Crystal  Space group  Method  Electron density-of-states effective mass [m_0]  300 K effective density of conduction-band states NC [cm^-3]  CB1–CB2 separation within the CBM spin channel [eV]  Energy separation to the opposite-spin conduction band minimum [eV]  mh [m_0]  Hole density-of-states effective mass [m_0]
NiRhTeO6  P42nm  r2SCAN+U  7.4  5e+20  0.00  0.83  2.8  3.1